* amorphous HfO₂ slab with a coverage of 6.7 OH nm⁻², holding the O-Ru(PhEt)(Et-chd·H)* complex from addition of Ru(PhEt)(Et-chd) to O-H*, reaction Ru(PhEt)(Et-chd·H)* + H2 → RuH(PhEt)(Et-chd·H)* + H* (with that H on an atom that held the fragment), supercell area of 1.19 nm²: HSE06-D3(BJ)//r2SCAN+rVV10 (remark: not checked against measurements; one patch of a glass that a learned potential made; the precursor's own reaction is doubtful) reaction energy (from the separated reactants to the adsorbed products) 0.83 eV
* clean W(110), reaction Al(iBu)3 → C12H26Al* + H* (by C-H scission; Al(iBu)3 = triisobutylaluminium) at a full inhibitor layer of butanethiol (bound by BuSH → C4H9S* + ½ H2; 6.1 per nm²), less one molecule per cell,, supercell area of 1.48 nm²: r2SCAN+rVV10 (remark: not checked against measurements; the reference layer relaxed to a lower form) reaction energy (from the separated reactants to the adsorbed products) 0.04 eV
* pristine TiN(100), reaction Mo(cht)(CO)3 → Mo(cht)(CO)2* + CO* (Mo(cht)(CO)3 = tricarbonyl(cycloheptatriene)molybdenum) at a full inhibitor layer of trimethoxy(propyl)silane (bound by Si(nPr)(OMe)3 → SiC5H13O2* + CH3O*; 1.7 per nm²), supercell area of 1.78 nm²: rev-vdW-DF2//r2SCAN+rVV10 (remark: not checked against measurements) reaction energy (from the separated reactants to the adsorbed products) 0.29 eV
* clean Cu(111), reaction Ru(EtCp)2 → C14H17Ru* + H* (by C-H scission; Ru(EtCp)2 = bis(ethylcyclopentadienyl)ruthenium) at a full inhibitor layer of butyl(dimethylamino)dimethylsilane (bound by SiMe2(nBu)(NMe2) → SiC8H20N* + ½ H2; 1.3 per nm²), less one molecule per cell,, supercell area of 1.48 nm²: rev-vdW-DF2//r2SCAN+rVV10 (remark: not checked against measurements; the inhibitors move aside, over an unknown barrier) reaction energy (from the separated reactants to the adsorbed products) 0.31 eV
* clean Ru(0001), reaction [C6H6N]* + Hf(MeCp)2Me2 → Me* + [C6H6N]Hf(MeCp)2Me* (Hf(MeCp)2Me2 = dimethylbis(methylcyclopentadienyl)hafnium) at a full inhibitor layer of aniline (bound by aniline → C6H6N* + ½ H2; 1.9 per nm²), supercell area of 1.57 nm²: optB88-vdW//r2SCAN+rVV10 (remark: not checked against measurements) reaction energy (from the separated reactants to the adsorbed products) -1.50 eV
* clean Mo(110), reaction MoF6 → MoF4* + F* + F* at a full inhibitor layer of trimethoxy(propyl)silane (bound by Si(nPr)(OMe)3 → SiC5H13O2* + CH2O* + ½ H2; 2.0 per nm²), less one molecule per cell,, supercell area of 1.54 nm²: optB88-vdW//r2SCAN+rVV10 (remark: not checked against measurements; its electronic state is in doubt) reaction energy (from the separated reactants to the adsorbed products) -4.51 eV
* amorphous Al₂O₃ with 7.2 OH/nm² after Ru(chd)(CO)₃ → Ru(chd)(CO)₂* + CO, reaction Ru(chd)(CO)2* + H2 → Ru(chd)(CO)2(H2) (which leaves the surface), supercell area of 1.11 nm²: ωB97M-V//r2SCAN+rVV10 (remark: not checked against measurements; one patch of a glass that a learned potential made; the slab has a lower form) reaction energy (from the separated reactants to the adsorbed products) -0.04 eV, reaction energy (from the separated reactants to the separated products) 0.79 eV, desorption energy of the gaseous product 0.83 eV
* wurtzite CoO(0001) with 5.7 bridging OH per nm² (a model of cobalt's native oxide), carrying the product of MoOF4 → MoOF3* + F*, reaction MoOF3* + H2 → MoHOF2* + HF, supercell area of 1.40 nm²: rev-vdW-DF2//r2SCAN+rVV10 (remark: not checked against measurements; the precursor's own reaction is doubtful; this method nearly closes the oxide's gap) reaction energy (from the separated reactants to the separated products) 1.49 eV, reaction energy (from the separated reactants to the separated products, with the surface annealed) 1.13 eV
* clean Pt(111), reaction C4H7O* → C3H7* + CO* at a full inhibitor layer of butanal (bound by butanal → C4H7O* + ½ H2; 5.4 per nm²), supercell area of 1.67 nm²: rev-vdW-DF2//r2SCAN+rVV10 (remark: r2SCAN+rVV10 missed its lab check on layers' densities and losses; other bonds change too; the products may lie far above their lowest places; the reference surface relaxed to a lower form) reaction energy (to the adsorbed products) 0.13 eV
* a-SiO₂ (4.1 OH/nm²), reaction O-[C5H10F3Si]* + Ru(EtCp)2 → O-Ru(EtCp)* + [C5H10F3Si]EtCp (Ru(EtCp)2 = bis(ethylcyclopentadienyl)ruthenium) at a full inhibitor layer of (dimethylamino)dimethyl(3,3,3-trifluoropropyl)silane (bound by SiMe2(C2H4CF3)(NMe2) + H* → SiC5H10F3* + C2H7N; 2.1 per nm²), supercell area of 1.45 nm²: r2SCAN+rVV10 (remark: not checked against measurements; one patch of a glass that a learned potential made; the slab has a lower form) reaction energy (from the separated reactants to the adsorbed products) 2.45 eV, reaction energy (from the separated reactants to the separated products) 3.79 eV
* 2×1 reconstruction of Si(100) with one NH₂ and one H coadsorbed on each dimer and NH₂ at the same end of every dimer in a row, reaction Si-H* + MoO2Cl2 → Si-(MoO2Cl2·H)*, supercell area of 1.18 nm²: optB88-vdW//r2SCAN+rVV10 (remark: not checked against measurements) reaction energy (from the separated reactants to the adsorbed products) -1.34 eV
* β-Si3N4(0001) with 6.0 OH and 6.0 NH per nm², carrying the product of O-H* + Mo(C6H6)2 → O-Mo(C6H6)(C6H6·H)*, reaction Mo(C6H6)(C6H6·H)* + H2 → MoH(C6H6)* + C6H6·H2, supercell area of 1.50 nm²: rev-vdW-DF2//r2SCAN+rVV10 (remark: not checked against measurements; the slab has a lower form) reaction energy (from the separated reactants to the adsorbed products) 0.36 eV, reaction energy (from the separated reactants to the separated products) 0.72 eV, desorption energy of the gaseous product 0.36 eV
* clean TiSi₂(001) with the C54 structure, reaction C2H5O* → C2H4 + OH* at a full inhibitor layer of ethanol (bound by EtOH → C2H5O* + H*; 5.1 per nm²), supercell area of 1.57 nm²: optB88-vdW//r2SCAN+rVV10 (remark: r2SCAN+rVV10 missed its lab check on layers' densities and losses; the slab has a lower form) reaction energy (to the adsorbed products) 0.81 eV, reaction energy (to the separated products) 1.27 eV, desorption energy of the gaseous product 0.47 eV
* Si0.5Ge0.5(100), with OH on each dimer's Si and H on its Ge, on alternate sides of the row, reaction O-H* + RuO4 → O-RuO3(OH)*, 1.22 nm² cell: r2SCAN+rVV10 (remark: not checked against measurements; one random arrangement of the alloy) reaction energy (from the separated reactants to the adsorbed products) -0.77 eV
* OH-terminated disordered RuO₂ layer on Ru(0001) at 3.8 OH/nm², modelling native ruthenium oxide, reaction C6H6N* + H2O → aniline + OH* at a full inhibitor layer of aniline (bound by aniline + OH* → C6H6N* + H2O; 3.8 per nm²), supercell area of 1.57 nm²: r2SCAN+rVV10 (remark: this method missed its lab check on layers' densities and losses; one patch of a glass that a learned potential made) reaction energy (from the separated reactants to the adsorbed products) -0.17 eV, reaction energy (from the separated reactants to the separated products) 0.74 eV
* distorted cubic TaN(100), bare, reaction Ru(chd)(CO)3 → Ru(chd)(CO)2* + CO* (Ru(chd)(CO)3 = tricarbonyl(1,3-cyclohexadiene)ruthenium), supercell area of 1.54 nm²: RPBE//r2SCAN+rVV10 (remark: not checked against measurements; a structure isn't fully relaxed; its electronic state is in doubt; the ideal slab's distortion is peculiar to this cell) reaction energy (from the separated reactants to the adsorbed products, with the surface annealed) -0.37 eV
* OH-terminated a-WO₃ (4.1 OH/nm²) as a model for tungsten native oxide, reaction MoCl5 → MoCl4* + Cl* at a full inhibitor layer of trimethoxy(propyl)silane (bound by Si(nPr)(OMe)3 + H* → SiC5H13O2* + CH4O; 2.0 per nm²), supercell area of 1.46 nm²: rev-vdW-DF2//r2SCAN+rVV10 (remark: not checked against measurements; one patch of a glass that a learned potential made) reaction energy (from the separated reactants to the adsorbed products) -0.32 eV